Computed values

Q: What does optB88-vdW give for hexagonal Bi2Mn6Ni in P-62m (-3% biaxial strain in the (10-10) plane) (remark: doubtful)?
A: The spin polarisation near the Fermi level is 25.97 %.

Task: estimate the r2SCAN result for rhombohedral Mo2NbO6Ti in R3 (remark: doubtful).
Answer: spin polarisation near the Fermi level -89.86 %

Q: What does v2-sregTM give for trigonal Nb2ReS4Se2 in P3m1 (remark: doubtful)?
A: The spin polarisation near the Fermi level is 5.15 %.

Q: What does BEEF-vdW give for rhombohedral CuF6Ge in R-3?
A: The spin polarisation near the Fermi level is -99.91 % and the largest spin moment on one atom is 0.777 μB.

Task: estimate the r2SCAN result for Mo3Fe in Pm-3n (on the lattice of V3Fe).
Answer: spin polarisation near the Fermi level 14.17 %, shear modulus (Hill average) 181.3 GPa, Young's modulus (Hill average) 484.7 GPa, elastic constant C11 905.4 GPa, elastic constant C12 288.3 GPa and elastic constant C44 125.1 GPa

Task: estimate the PBEsol result for tetragonal AlCaIn2Mn in P4/mmm (on the lattice of BaMnAlIn2) (remark: doubtful: the run may have ended in a false, metastable or unconverged electronic or spin state).
Answer: spin polarisation near the Fermi level 19.07 %

Q: What does r2SCAN+rVV10 give for orthorhombic SSe3V2 in Pmn2_1 (+1.5% biaxial strain in the (001) plane)?
A: The spin polarisation near the Fermi level is 77.19 %, the largest spin moment on one atom is 1.333 μB, the energy relative to the unstrained cell is 3.551 meV/atom and the mean in-plane stress, positive in tension is 1.897 GPa.

Q: What does PBEsol give for monoclinic CaCuF6 in C2/m (remark: doubtful)?
A: The spin polarisation near the Fermi level is 32.67 %.

Task: estimate the r2SCAN result for trigonal Al2Fe3Ge in P-3m1 (on the lattice of Fe3Al2Si) (remark: doubtful: the cells may be in different spin or electronic states, so their differences needn't come from the stated change).
Answer: spin polarisation near the Fermi level -64.51 %, largest spin moment on one atom 0.690 μB and orbital moment of the most magnetic element 0.017 μB

Task: estimate the PBEsol result for In2PbFeCl6 in R-3 (-2.4% uniaxial strain along [11-20]).
Answer: spin polarisation near the Fermi level -100 %, largest spin moment on one atom 3.411 μB, energy relative to the unstrained cell 0.693 meV/atom and uniaxial stress, positive in tension -0.342 GPa

Task: estimate the HSE12s result for tetragonal CoIr5Si3 in I-4m2 (remark: doubtful).
Answer: spin polarisation near the Fermi level 6.06 % and largest spin moment on one atom 1.803 μB

Task: estimate the r2SCAN result for tetragonal CoGe2Ni3 in P4mm (on the lattice of PtNi3Ge2).
Answer: spin polarisation near the Fermi level -12.23 % and largest spin moment on one atom 1.462 μB

Task: estimate the PBEsol result for trigonal IrLiMnO6 in P-31m.
Answer: spin polarisation near the Fermi level 32.97 %, largest spin moment on one atom 1.835 μB and energy relative to the P312 order 52.53 meV/atom

Q: What does r2SCAN+D3(BJ) give for trigonal MoS6TiV in P3m1 (on the lattice of WTiMoS6)?
A: The spin polarisation near the Fermi level is -22.26 % and the largest spin moment on one atom is 0.993 μB.

Q: What does WC give for rhombohedral CoF6Y in R-3?
A: The spin polarisation near the Fermi level is -100 % and the largest spin moment on one atom is 3.127 μB.

Q: What does r2SCAN+rVV10 give for orthorhombic Nb2Se8VW in Pmm2 (remark: doubtful)?
A: The spin polarisation near the Fermi level is -18.31 %.